Simulation summary

β-Si3N4 (P6_3/m, no. 176), manganese substituting for silicon, minimum-energy configuration at every charge state / DFT-HSE06 (remark: the supercell may bias an open shell's anisotropy; it may have changed its form; not checked against measurements) / transition level above the valence band top at +2% biaxial strain in the (001) plane (0/-1): 1.375 eV
wurtzite ZnO, zinc–oxygen divacancy, charge +1, spin 1/2, about C1 symmetry, nucleus: O with 3 Zn at 1.89 to 1.90 Å, 3.5 Å from the atom with the most spin / DFT-HSE06 / net p spin on the atom (in its PAW sphere): 0.018 electrons
CH3OH adsorbed on Ru(10-15) precovered with 1.8 PhEt per nm², 1.69 nm² cell, PhEt: ethylbenzene / rev-vdW-DF2 / shortest bond from adsorbate O to surface Ru: 2.35 Å / C-H bond length within the adsorbate: 1.10 Å / C-O bond length within the adsorbate: 1.44 Å / O-H bond length within the adsorbate: 0.99 Å
H2O2 on the fully Si–H terminated Si(111) surface, 0.87 intact molecules per nm² / r2SCAN+rVV10 (remark: at best metastable, as a reacted form is lower in r2SCAN+rVV10) / deformation energy of the surface: 0.02 eV / deformation energy of the adsorbate: 0.00 eV / interaction energy of the deformed adsorbate and surface: -0.22 eV / nonlocal dispersion term of the adsorption energy: -0.11 eV / zero-point energy change on adsorption: 0.03 eV / highest harmonic wavenumber of the adsorbate: 3729 cm-1
2×1-reconstructed Si0.5Ge0.5(100) surface, one Cl per dimer atom, after 6.5 Cl per square nanometre are replaced by F, A = 1.23 nm² per surface cell / r2SCAN+rVV10 (remark: a rebuilt layer, which a real surface needn't reach; from a provisional projection; one random arrangement of the alloy) / mean ICOHP of the intact back bonds to Ge, Si before the modification (surface Si bonded to 2 F of the added atoms): -5.51 eV / mean ICOHP of the intact back bonds to Ge, Si after the modification (surface Si bonded to 2 F of the added atoms): -5.86 eV
transfer of one hydrogen atom from SiH2Cl2* to the surface, leaving SiHCl2*, on Cl-modified CoSi(100) (Co/Si-terminated, 8.5 preadsorbed Cl/nm²), lateral cell area: 1.17 nm² / harmonic transition-state theory on RPBE//rev-vdW-DF2 (remark: the surface itself rearranges; it may split as it lands; getting through the layer probably has a higher barrier; the reactant is unbound in this method, so this means little) / log10 of the forward rate constant in s⁻¹ (200 °C): -12.0 / log10 of the forward rate constant in s⁻¹ (300 °C): -7.9 / log10 of the forward rate constant in s⁻¹ (400 °C): -5.0
gaseous Al(MeCp)(CH3)2, 10 Pa in a N2 background of 100 Pa / unimolecular rate theory on CCSD(T)//PBE0-D3(BJ) (remark: the same calculation in ωB97M-V missed its lab check on main-group rates) / log10 of an upper bound on the total one-step unimolecular decomposition rate in s⁻¹ (100 °C): -13.0 / log10 of an upper bound on the total one-step unimolecular decomposition rate in s⁻¹ (200 °C): -7.5 / log10 of an upper bound on the total one-step unimolecular decomposition rate in s⁻¹ (300 °C): -3.9 / log10 of an upper bound on the total one-step unimolecular decomposition rate in s⁻¹ (400 °C): -1.3 / temperature at which an upper bound on the total one-step unimolecular decomposition rate reaches 0.01 s⁻¹: 370 °C
tetragonal HfO2 (P42/nmc) with cation sites 3.12% occupied by Si and O sites 1.56% vacant, uncompensated, fully relaxed, single Hf31SiO63 SQS / DFT (LDA) (remark: not checked against measurements) / shortest edge of the pseudocubic cell: 4.996 Å / middle edge of the pseudocubic cell: 4.997 Å / longest edge of the pseudocubic cell: 5.077 Å
orthorhombic CaPdIn2 intermetallic (Cmcm, no. 63), r²SCAN geometry, a < c < b setting / DFT-PBEsol / ballistic conductance per area (across the (001) plane): 0.567 ×10¹⁵ S/m² / ballistic conductance per area (across the (100) plane): 0.483 ×10¹⁵ S/m² / ballistic conductance per area (across the (010) plane): 0.398 ×10¹⁵ S/m² / ballistic conductance per area (across the (110) plane): 0.477 ×10¹⁵ S/m² / ballistic conductance per area (across the (101) plane): 0.505 ×10¹⁵ S/m² / ballistic conductance per area (across the (011) plane): 0.530 ×10¹⁵ S/m²
bare amorphous Al2O3, reaction AlCl3(PMe3)2* + 3 H* (on O) → Al vacancy holding 3 H + AlCl3(PMe3)2(g) at a top Al atom (originally bonded to 3 O), 1.11 nm² cell / rev-vdW-DF2//r2SCAN+rVV10 (remark: not checked against measurements; a state may be metastable; one patch of a glass that a learned potential made) / desorption energy of the etch product: 1.44 eV
lone lithium (Li) atom on free-standing pristine monolayer 1H-WSe2, lattice stretched 4% in both in-plane directions / RPBE on r2SCAN+rVV10 geometries (remark: the same calculation in r2SCAN+rVV10 missed its lab check) / binding energy (at its deepest site, against the free atom, positive if bound): 1.28 eV / energy relative to the free atom (at the transition state for passing through): 1.18 eV
AlMe3 adsorbed on aminated monoclinic HfO2(001), with 3.8 bridging NH2 and 3.8 bridging OH per nm², coverage 0.95 per nm², intact / r2SCAN+rVV10 (remark: not checked against measurements; counts from the monomer, though the vapour can be largely dimers; the surface is metastable, as it has a lower form) / adsorption energy (negative if bound): -1.62 eV
amorphous multicomponent oxide with In, Ga and Zn cations in a mole ratio of 1:2:1, Zn atom (neighbours O at 1.93, 1.97, 2.06 and 2.19 Å; H at 1.72 Å; nearest metal Ga at 2.93 Å; 1.72 Å from the defect) at interstitial H (charge 0; as H on metal; nearest metals Zn at 1.7 Å, Ga at 2.3 Å, Ga at 2.6 Å, Ga at 2.9 Å and Ga at 3.0 Å) / LAK on r2SCAN geometries (remark: a learned potential made the glass; this form is never the stable one in HSE06) / net s spin on the atom (in its PAW sphere): -0.010 electrons / net p spin on the atom (in its PAW sphere): 0.006 electrons / net d spin on the atom (in its PAW sphere): 0.082 electrons
gaseous La(OH)2, name: dihydroxolanthanum / binary-encounter-Bethe (BEB) theory on Hartree-Fock orbitals with an ωB97M-V threshold (remark: not checked against measurements; Hartree-Fock's electronic state may differ from DFT's) / total electron-impact ionization cross section at 50 eV: 9.59 Å² / total electron-impact ionization cross section at 70 eV: 9.81 Å² / total electron-impact ionization cross section at 100 eV: 9.41 Å² / total electron-impact ionization cross section at 200 eV: 7.45 Å² / total electron-impact ionization cross section at 500 eV: 4.41 Å² / total electron-impact ionization cross section at 1000 eV: 2.69 Å²
fcc Cu, hafnium substitutional / DFT-PBEsol (remark: this method missed its lab check) / relaxation volume: 10.4 Å³ / slope of the formation energy with tensile biaxial strain in the (111) plane: -139 meV/% / slope of the formation energy with tensile strain under uniaxial stress along [100]: -19 meV/%
gaseous SiHBrI, name: bromoiodosilyl radical / B2GP-PLYP-D3(BJ)//ωB97X-D3(BJ) (remark: not checked against measurements) / vertical ionization energy: 8.34 eV / vertical electron affinity: 1.69 eV / adiabatic electron affinity: 2.59 eV / anion vertical detachment energy: 3.19 eV
180-degree domain wall lying in (100) in ferroelectric Pca21 Hf0.5Zr0.5O2, with the tetragonal pattern kept and the polar layers shifted by half a cell, cations ordered in planes that alternate along c, at -2% biaxial strain across the polar axis / r2SCAN+rVV10 (remark: not checked against measurements) / calculated band gap (of a single domain, on the supercell's k-mesh): 4.53 eV / calculated band gap (with the walls, on the supercell's k-mesh): 4.45 eV / valence band edge relative to a single domain's: 0.05 eV / conduction band edge relative to a single domain's: -0.02 eV
initially bare Pt(111), after adsorbing 1.2 O per nm², 0.80 nm² cell / r2SCAN+rVV10 (remark: from a provisional projection; r2SCAN+rVV10's magnetism here may be an artefact) / mean ICOHP of the intact back bonds to Pt before the modification (surface Pt bonded to 1 O of the added atoms): -1.08 eV / mean ICOHP of the intact back bonds to Pt after the modification (surface Pt bonded to 1 O of the added atoms): -0.93 eV
gas-phase DEA reaction e⁻ + SrCl → Sr + Cl⁻ / ωB97M-V//ωB97X-D3(BJ) (remark: not checked against measurements) / thermochemical threshold energy at 0 K: 0.56 eV
a-InGaZnO4 at a low density of 4.75 g/cm³, Zn atom (with a share of the trapped electrons; neighbours O at 1.96 and 1.97 Å; nearest metal Ga at 2.40 Å; 4.02 Å from the defect) at an O vacancy holding one H (charge -1; as H on metal; the missing O was bonded to 1 Ga and 3 Zn; nearest metals Ga at 1.7 Å, Zn at 1.8 Å, Zn at 2.1 Å, Ga at 3.7 Å and In at 3.7 Å) / HSE06 ΔSCF on r2SCAN geometries (remark: not checked against measurements; a learned potential made the glass; it may ionize in a larger cell; metals trap two of the electrons, and in HSE06 such forms are almost never as stable as charge +1; without the cell's charged background, about 0.2 eV higher per unit of positive charge) / core-level Zn 2p binding-energy shift (relative to its element's mean in the defect-free film): -0.33 eV
gaseous OsCp2, name: bis(cyclopentadienyl)osmium / ωB97M-V//ωB97X-D3(BJ) / Os 5d share of the orbital emptied by vertical ionization: 82 % / C 2p share of the orbital emptied by vertical ionization: 17 % / root-mean-square radius of the orbital emptied by vertical ionization: 1.4 Å
tetragonal lutetium platinum silicide (LuPt2Si2) (I4/mmm, no. 139) / RPBE (remark: not checked against measurements; the lattice has imaginary phonons at 295 K in one or more functionals) / ballistic conductance per area (across the (001) plane): 0.707 ×10¹⁵ S/m² / ballistic conductance per area (across the (100) plane): 0.616 ×10¹⁵ S/m² / ballistic conductance per area (across the (110) plane): 0.610 ×10¹⁵ S/m² / ballistic conductance per area (across the (101) plane): 0.645 ×10¹⁵ S/m² / ballistic conductance per area (across the (111) plane): 0.628 ×10¹⁵ S/m² / ballistic conductance per area (mean over all planes): 0.660 ×10¹⁵ S/m²
t-phase HfO2 (space group P42/nmc) with 6.25 cation% Si, epitaxially strained to the (111) plane of the polar phase at +1% biaxial strain, in its own lowest-energy orientation, single Hf30Si2O64 SQS / DFT-r2SCAN (remark: the same calculation in r2SCAN+rVV10 missed its lab check; the tetragonal cell is distorted, and is tetragonal only on average) / mean static permittivity (at fixed strain): 34.6 / static permittivity normal to the film (at fixed strain, with its fourfold axis at about 55° to the film's normal): 49.1 / lowest principal static permittivity (at fixed strain): 20.7 / middle principal static permittivity (at fixed strain): 30.5 / highest principal static permittivity (at fixed strain): 52.6
the reaction Ta((CH3)3CNH)(NH2)* → Ta((CH3)3CN)(NH2)* + H* on N-terminated ε-TaN(10-11) / harmonic transition-state theory on RPBE//rev-vdW-DF2 (remark: the barrier may be too low, as DFT didn't follow the whole path) / log10 of the forward rate constant in s⁻¹ (200 °C): 9.1 / log10 of the forward rate constant in s⁻¹ (300 °C): 10.0 / log10 of the forward rate constant in s⁻¹ (400 °C): 10.6 / log10 of the backward rate constant in s⁻¹ (300 °C, per site at unit coverages): -0.7
amorphous-phase Ga2O3, O atom (neighbours Ga at 1.95 Å (which has 4 O), Ga at 1.95 Å (3 O), Ga at 1.96 Å (5 O); 2.04 Å from the defect) at an O vacancy holding one H (charge -1; as H on metal; the missing O was bonded to 3 Ga; nearest metals Ga at 1.7 Å, Ga at 1.8 Å, Ga at 2.5 Å, Ga at 3.0 Å and Ga at 3.7 Å) / LAK on r2SCAN geometries (remark: such values missed their lab check; a learned potential made the glass; metals trap two of the electrons, and in HSE06 such forms are almost never as stable as charge +1) / quadrupole coupling C_Q of ¹⁷O: 5.98 MHz / field-gradient asymmetry η: 0.38
acid–base equilibrium [Ir(NH3)(H2O)5]³⁺ ⇌ H⁺ + [Ir(NH3)(OH)(H2O)4]²⁺ in aqueous medium / ωB97M-V/SMD//B3LYP-D4 with 12 explicit outer waters (remark: this method missed its lab check; the method's mean absolute error on like measurements is 1.6 log units) / pKa at 25 °C: 4.2 / standard Gibbs energy of reaction at 25 °C: 24.1 kJ/mol
H at an interstitial site in amorphous In-Ga-Zn oxide (In:Ga:Zn = 1:1:4 at. ratio), hydroxyl O bridging two Zn at 1.99 and 2.25 Å and one Ga at 2.01 Å, 1.84 Å between H and the next-closest O, defect in the +1 state / DFT-r2SCAN (remark: a learned potential made the glass; this method's wavenumbers just missed their lab check) / harmonic O-H stretch wavenumber: 3231 cm-1 / O-H bond length: 0.992 Å / Bader charge of H: 0.61 e
two-atom system of uncharged Ga and Sn in free space, lowest-lying state found, unrestricted orbitals / scalar-relativistic r2SCAN / expectation value of S² (0.7 Å apart): 0.75 / expectation value of S² (0.8 Å apart): 0.75 / expectation value of S² (0.9 Å apart): 0.76 / expectation value of S² (1 Å apart): 0.76 / expectation value of S² (1.1 Å apart): 0.76 / expectation value of S² (1.2 Å apart): 0.76
gas-phase reaction CH2CHNH2 → CH2CH + NH2 / r2SCAN+rVV10//PBE0-D3(BJ) (remark: not checked against measurements) / reaction enthalpy at 298 K: 407.3 kJ/mol
reaction Hf(N(CH3)2)2(NH2)* → Hf(N(CH3)2)(NH2)* + N(CH3)2* on Hf/N-terminated HfN(100) / rev-vdW-DF2 (remark: this method puts whole depositions too far uphill; the program warned about an electronic state) / reaction energy (each species adsorbed separately): 0.19 eV
amorphous SiO2 with 4.1 OH/nm², reaction O-H* + SiMe2(tBu)(NMe2) → O-SiMe2(tBu)* + HNMe2 (SiMe2(tBu)(NMe2) = (tert-butyl)(dimethylamino)dimethylsilane), 1.45 nm² surface unit cell, gas-phase pressure of 10 Pa / transition-state theory on optB88-vdW//r2SCAN+rVV10 (remark: r2SCAN+rVV10 missed its lab check on sticking probabilities; a lower path may exist; one patch of a glass that a learned potential made; the slab has a lower form) / Arrhenius activation energy of the reaction from the adsorbed state (250 °C): 0.79 eV / log10 of the rate constant of the reaction from the adsorbed state in s⁻¹ (250 °C): 4.4 / log10 of the reverse rate constant in s⁻¹ (250 °C): -1.3 / log10 of the reaction probability per collision (250 °C): -3.5
surface step CCHCHCHCCC* + O* → CCCHCHCCC* + OH* on the (110) face of molybdenum / harmonic transition-state theory on RPBE//rev-vdW-DF2 (remark: the barrier may be far too high, as the path may not begin at the reactant's lowest pose) / log10 of the forward rate constant in s⁻¹ (200 °C, per site at unit coverages): -6.5 / log10 of the forward rate constant in s⁻¹ (300 °C, per site at unit coverages): -3.0 / log10 of the forward rate constant in s⁻¹ (400 °C, per site at unit coverages): -0.6 / log10 of the backward rate constant in s⁻¹ (300 °C, per site at unit coverages): 2.7